Simulation summary

Calculations on gaseous CF2BrI⁻ (doublet, anion of: bromodifluoroiodomethane) with ωB97X-D3(BJ) yield a Hirshfeld spin on Br of 0.15 and a Hirshfeld spin on I of 0.41. With ωB97X-D3(BJ), we obtain for gaseous SiCl2BrI⁻ (doublet, anion of: bromodichloroiodosilane) a Hirshfeld spin on Br of 0.20 and a Hirshfeld spin on I of 0.31. Calculations on gaseous CH2BrI⁺ (doublet, rearranged, cation of: bromoiodomethane) with ωB97X-D3(BJ) yield a Hirshfeld spin on Br of 0.35 and a Hirshfeld spin on I of 0.64.